| formula | space group | functional | result |
|---|---|---|---|
| LiNbO3-type MgSnO₃ | - | a learned potential, at 300 K with vibrations, on a structure that the potential relaxed and DFT didn't | finite-temperature volume V at 300 K (MLIP, vibrations included) 11.02 Å^3/atom |
| Bi1 Se2 | C2/m | r²SCAN+rVV10 | ΔE_f -0.35 eV atom⁻¹ |